First-principles data

DFT-PBEsol run on VCo2 (P-3m1) finished: a-axis lattice constant = 2.504 Å, lattice constant c = 6.105 Å, mass per unit volume = 8.458 g/cm^3, average distance from each atom to its closest neighbor = 2.472 Å
DFT-PBE run on Li2TaNbO6 (R-3) finished: a-axis lattice constant = 5.208 Å, lattice constant c = 13.85 Å, mass per unit volume = 5.875 g/cm^3, average distance from each atom to its closest neighbor = 1.998 Å
DFT-PBEsol run on CdMnS2 (Cm) finished: a-axis lattice constant = 6.824 Å, cell length b = 4.010 Å, lattice constant c = 6.533 Å, mass per unit volume = 4.301 g/cm^3, average distance from each atom to its closest neighbor = 2.392 Å, lattice parameter β (conventional cell) = 90.73 deg
PBE+U run on EuAg6In6 (Immm) finished: a-axis lattice constant = 5.818 Å, cell length b = 9.900 Å, lattice constant c = 9.979 Å